Calculated properties

- gaseous PCl2(NEt2), name: dichloro(diethylamino)phosphine: CCSD(T)//ωB97X-D3(BJ) (remark: not checked against measurements; the ion is at best metastable) adiabatic ionization energy (AIE) 8.45 eV
- GaN (P63mc), In on Ga's site at the perfect basal screw dislocation, Burgers vector 1/3⟨11-20⟩, line along ⟨11-20⟩, core structure: shuffle set, in the middle of a six-membered ring, one defect per 12.7 Å of line: HSE06 on r2SCAN geometries (remark: not checked against measurements) thermodynamically stable defect charge state at the core, midgap Fermi level 0.00 e, thermodynamically stable defect charge state in bulk, midgap Fermi level 0.00 e
- C1 Ti1 (#225), V_Ti–F complex: RPBE on rescaled r2SCAN geometries (remark: not checked against measurements; the lone vacancy reconstructs, with host C displaced off the lattice sites) log10 of the vacancy-to-host-atom ratio at which half of the fluorine is trapped at 100 °C -44.3, log10 of the vacancy-to-host-atom ratio at which half of the fluorine is trapped at 400 °C -24.4, log10 of the vacancy-to-host-atom ratio at which half of the fluorine is trapped at 800 °C -15.2
- the product complex of the gas-phase protolysis Ir(Me-amd)(CO)2 + HCl → IrCl(CO)2 + HMe-amd, singlet; HMe-amd: N,N'-dimethylacetamidine, Me-amd: N,N'-dimethylacetamidinate: r2SCAN-D4//ωB97X-D3(BJ) (remark: not checked against measurements) enthalpy minus the summed enthalpies of the isolated reactants, all at 298 K -130.3 kJ/mol
- cyclo[CH(SiI3)CHCHCHCH]* → cyclo[CH(SiI2)CHCHCHCH]* + I* on the Si/Ti-terminated C54-TiSi2(131) surface (axes a < b < c): rev-vdW-DF2 (remark: close to its periodic image, so may depend on the cell's size; it probably has a faster way to split) d_TS(Si-I), breaking bond 3.01 Å, magnitude of the imaginary vibrational wavenumber at the saddle point, slab kept rigid 17 cm⁻¹, net adsorbate charge at the transition state from Bader analysis -1.79 e, ΔE_ZPE‡ for the forward reaction -0.01 eV
- rutile GeO2, boron at an interstitial site (B_i), charge +3, no free-carrier scattering, 1e20 defects/cm³, 300 K, relaxation-time approximation: PBEsol (partly with r2SCAN force constants) + T-matrix and Boltzmann transport (remark: the same calculation in r2SCAN missed its lab check on dopants that give free carriers; the defect's scattering is probably a little low) vibrational frequency below which modes carry 50% of the phonon heat flux 3.3 THz, phonon mean free path at 50% cumulative thermal conductivity 54 nm
- clean monoclinic WO3(001), ordered monolayer of the phosphonic acid C6H2F5O3P (R-PO(OH)2 → RPO3H* + H*, R = pentafluorophenyl, H* on a surface anion), 3.69 molecules per nm², 2 per cell: rev-vdW-DF2 (remark: this kind of calculation missed its lab check; protons moved, so the layer isn't quite the equation's product) monolayer thickness d between the uppermost atoms of the uncoated substrate and of the molecules, neglecting H 6.3 Å
- α-Al2O3 (#167), fluorine–yttrium complex (FO–YAl), charge 0, spin 1/2, about C1 symmetry, nucleus: O with 4 Al at 1.87 to 2.07 Å, 2.97 Å from the atom with the most spin: DD-PBE0 on HSE06 geometries (remark: this charge is never the stable one) ¹⁷O hyperfine coupling (A_xx + A_yy + A_zz)/3 -65.4 MHz, ¹⁷O dipolar hyperfine coupling T (A∥ = a_iso + 2T) -4.72 MHz, ¹⁷O NQCC 2.18 MHz, atomic spin population (Voronoi partitioning) 0.044 electrons
- vapor-phase conversion of Ti(CH3)Cl3 and SiCl4 into TiCl4 and SiCl3CH3 by exchange of ligands: CCSD(T)//ωB97X-D3(BJ) (remark: not checked against measurements) ΔH_r(T = 298 K) -87.3 kJ/mol
- monoclinic ZrO2 (P21/c), C on O's site, on the O site with 3 Zr neighbours at a mean 2.09 Å, net spin 2 μB at charge +2 and 1 μB at charge +1, in a metastable form at charge +2: HISS (remark: one charge is never the lowest (negative U); such values missed their lab check) Franck–Condon relaxation energy in charge state +2 after a vertical transition from charge state +1 1.08 eV, Huang-Rhys parameter for charge state +2, from the relaxed geometry of charge state +1 24, effective phonon energy at charge +2, +2/+1 configuration coordinate 39 meV, Franck–Condon relaxation energy in charge state +1 after a vertical transition from charge state +2 1.04 eV, Huang-Rhys parameter for charge state +1, from the relaxed geometry of charge state +2 23, effective phonon energy at charge +1, +2/+1 configuration coordinate 39 meV
- Ta2O5 glass, one triplet O2 molecule, at one cell's bottleneck, in a ring of 6 Ta and 6 O atoms, centred 1.72 Å from the nearest atom of the undisturbed glass, closest contact O to O 2.51 Å: PBE0-D3(BJ) on r2SCAN+rVV10 geometries (remark: not checked against measurements; a learned potential made the glass; the search can miss sites where the gas takes an electron or reacts) gas permeation barrier, taken as the maximum insertion energy along the easiest path through the glass with respect to the free gas 1.08 eV, diffusion activation energy E_D (maximum along the most favourable pathway through the glass, measured from the most stable site) 1.14 eV
- Al2 Pt1 (#225), substitutional lanthanum on the platinum site (LaPt): RPBE on r2SCAN geometries (remark: not checked against measurements) heat of solution of lanthanum (references: bulk La and bulk Pt) 3.50 eV
- cation-codoped polar orthorhombic ZrO2 containing Mg (6.25% of cation sites) and W (6.25% of cation sites), stress-free, one quasi-random Zr28Mg2W2O64 cell, single domain, axis 1 the long one and 3 along the polarization as counted from fluorite: r²SCAN (remark: not checked against measurements) d33 -2.5 pm/V, d31 -8.8 pm/V, d32 -2.6 pm/V, d15 -6.3 pm/V, d24 8.8 pm/V, clamped-film piezoelectric coefficient d33,f along c -5.08 pm/V
- N vacancy with added 2 F near the interface of pseudomorphic Al0.25Ga0.75N on GaN(0001), 1.0 Å into the Al0.25Ga0.75N from interface 1, the Ga face, (0001), of GaN against Al0.25Ga0.75N: HSE (remark: one site in one model; not checked against measurements) binding energy (positive if bound) relative to 2 separate atoms of interstitial F 4.5 Å into the Al0.25Ga0.75N (Fermi level at the VBM of GaN) 9.27 eV, binding energy (positive if bound) relative to 2 separate atoms of interstitial F 4.5 Å into the Al0.25Ga0.75N (Fermi level at mid-gap of GaN) 7.00 eV, binding energy (positive if bound) relative to 2 separate atoms of interstitial F 4.5 Å into the Al0.25Ga0.75N (Fermi level at the CBM of GaN) 3.70 eV
- O4 Si1 Zr1 (#141), fluorine–vacancy complex (FO–VZr), charge 0, spin 1/2, about C1 symmetry, nucleus: O with 1 Si at 1.61 Å and 2 Zr at 2.15 to 2.28 Å, 2.72 Å from the atom with the most spin: PBEsol on HSE06 geometries (remark: this charge is never the stable one; the sign means little, as η is near 1) ¹⁷O NQCC -2.07 MHz
- clean Si(001)-2×1, band of the antisymmetric stretch of H bonded to Ge and Si (one mode per cell) at the reacting site after the step Ge2H6(g) → Ge2H5* + H* (at the two atoms of one dimer (bare Ge and bare Ge)), 2.4 nm² cell: GGA-PBEsol (remark: not checked against measurements; the product may have lower forms) infrared intensity per cell for polarization perpendicular to the surface 98 km/mol
- SnS-type monolayer PbSnTe2 with Sn and Te in the upper half and Pb and Te in the lower half, in a form with no polar shift, on its own relaxed lattice: r2SCAN+rVV10 (remark: not checked against measurements) energy difference ΔE relative to the polar phase 4.43 meV per 4-atom cell
- amorphous In-Ga-Zn oxide (In:Ga:Zn = 5:1:3), O atom (bonded to 2 In and 1 Zn; 2.90 Å from the defect) at an O vacancy (charge 0; the missing O was bonded to 3 In and 1 Zn; nearest metals Zn at 1.7 Å, In at 2.0 Å, In at 2.2 Å, In at 2.8 Å and Zn at 3.0 Å): r²SCAN (remark: not checked against measurements; a learned potential made the glass; it may ionize in a larger cell; with the core hole its sign may differ) initial-state O 1s core-level binding energy shift relative to the O average in the defect-free film -0.20 eV, initial-state chemical shift of the O 1s XPS binding energy from the same atom's defect-free value 0.10 eV
- O vacancy with 2 added H near the interface of Al2O3 on Ga-terminated GaAs(001), 0.1 Å into the amorphous Al2O3 from interface 1, the upper cation-terminated (001) face of GaAs against Al2O3: HISS (remark: one site in one model; includes a wider rearrangement of the stack; the same calculation in HSE06 missed its lab check) (+2/0) charge transition level above the VBM of GaAs 1.07 eV, (0/-2) charge transition level above the VBM of GaAs 1.53 eV
- 4H-SiC (P63mc), B on C's site next to Sc on Si's site, in its lowest form at each charge: HSE (remark: the pair may not be bound; its two charges lie on unlike sites or axes; not checked against measurements) (1−/2−) double acceptor level above the valence band 2.42 eV, linear pressure coefficient of ε(-1/-2) − E_VBM 7 meV/GPa, pressure coefficient of the depth of the (-1/-2) charge transition level below the conduction band edge -5 meV/GPa
- reactant complex of the gas-phase oxidative addition Cu(acac) + HCl → CuH(acac)Cl, singlet; acac: acetylacetonate: ωB97X-D3(BJ) length of the Cl–H bond that is cleaved in the reaction 1.30 Å, Mayer bond order (MBO) of the Cl–H bond cleaved during the reaction 0.91, copper–chlorine distance for the bond that the reaction forms 2.31 Å, Mayer bond order (MBO) of the Cu–Cl bond created during the reaction 0.43, copper–hydrogen distance for the bond that the reaction forms 2.43 Å, Mayer bond order (MBO) of the Cu–H bond created during the reaction 0.00
- gas-phase addition reaction of RuOF4 with NH3 giving Ru(NH2)(OH)F4: ωB97X-D3(BJ) (remark: spin-contaminated) product H-N distance for the bond that was broken 4.36 Å, Ru–N Mayer bond order in the product (new bond) 0.56
- the reaction SiH2I2* → SiHI2* + H* on Si-terminated TaSi2(10-12) precovered with 11.8 Si per nm², 1.53 nm² cell: rev-vdW-DF2 d_TS(Si-H), breaking bond 1.64 Å, magnitude of the imaginary vibrational wavenumber at the saddle point, slab kept rigid 84 cm⁻¹, net adsorbate charge at the transition state from Bader analysis -0.25 e, ΔE_ZPE‡ for the forward reaction -0.09 eV
- gas-phase dissociative electron attachment e⁻ + Ni(MeCp)(OH) → Ni(MeCp) + OH⁻: CCSD(T)//ωB97X-D3(BJ) (remark: not checked against measurements) 0 K thermochemical threshold energy 2.39 eV
- the reaction cyclo[CCCHCHCHCH]* → CCHCHCHCHC* on Ir(100): RPBE//rev-vdW-DF2 barrier height from the adsorbed reactant to the transition state 1.83 eV
- N on Si's site near the interface of SiO2 on Si(001) (model 2), 0.8 Å into the amorphous SiO2 from interface 1: HSE (remark: one site in one model; one charge is only metastable; includes a wider rearrangement of the stack; its rebonding leaves an atom further out short of a bond; its depth differs with its charge; this method missed its lab check) energy of the +1/0 charge transition level above the valence-band maximum of silicon 1.74 eV
- Ge-I, bismuth–sulfur complex (BiGe–SGe), in its lowest form at each charge: HSE Fermi level above E_V at which the stable charge state changes between +1 and -1, for a hydrostatic volume change of -1.5% 0.679 eV, Fermi level above E_V at which the stable charge state changes between +1 and -1, for a hydrostatic volume change of +1.5% 0.677 eV, thermodynamic transition level +1/-1 above the valence band edge for -2% biaxial strain on (001), in the most stable defect orientation 0.474 eV, thermodynamic transition level +1/-1 above the valence band edge for +2% biaxial strain on (001), in the most stable defect orientation 0.440 eV, (+1/-1) charge transition level above the VBM at -1% strain under uniaxial stress along [110], most favorable defect orientation 0.594 eV
- alpha-quartz SiO2 (#154), zirconium–oxygen complex (Zr_Si–O_i), charge +1, spin 1/2, about C1 symmetry, nucleus: Si with 4 O at 1.60 to 1.64 Å, 3.52 Å from the atom with the most spin: r2SCAN on HSE06 geometries (remark: the isotropic part lacks core polarization) isotropic HFCC of ²⁹Si -0.20 MHz, b(²⁹Si) (A∥ = a + 2b) -0.31 MHz
- zinc-blende GaAs (F-43m), interstitial N, net spin 1 μB at charge 0 and 0 μB at charge -1: DD-r2SCAN mass-weighted displacement ΔQ between charge states 0 and -1 5.37 amu^½ Å, maximum ionic displacement between the 0 and -1 charge states 0.53 Å
- gas-phase reaction Ta(CH3)3ClI + HI → Ta(CH3)3I2 + HCl: transition-state theory with Eckart tunneling on r2SCAN-D4//ωB97X-D3(BJ) (remark: the same calculation in ωB97M-V missed its lab check on rates) log10 rate constant (cm3 molecule-1 s-1, 100 °C, high-P limit) -21.9, log10 rate constant (cm3 molecule-1 s-1, 200 °C, high-P limit) -20.2, log10 rate constant (cm3 molecule-1 s-1, 300 °C, high-P limit) -19.1, log10 rate constant (cm3 molecule-1 s-1, 400 °C, high-P limit) -18.2
- Si2 V1 (#180), V_Si–Br complex: PBEsol on rescaled r2SCAN geometries (remark: not checked against measurements; the lowest interstitial has a host atom off its site, which may take a high barrier to reach; in the undisturbed crystal it would dissolve less, bind to vacancies much more strongly and perhaps move faster) log10 of the vacancy-to-host-atom ratio at which half of the bromine is trapped at 100 °C -93.4, log10 of the vacancy-to-host-atom ratio at which half of the bromine is trapped at 400 °C -51.7, log10 of the vacancy-to-host-atom ratio at which half of the bromine is trapped at 800 °C -32.3
- the reaction Rh(cod)(Cp)* → Rh(Cp)* + cod* on Rh(100), cod: 1,5-cyclooctadiene: rev-vdW-DF2 (remark: this method puts whole depositions too far uphill) reaction energy at infinite separation of the adsorbed species -1.72 eV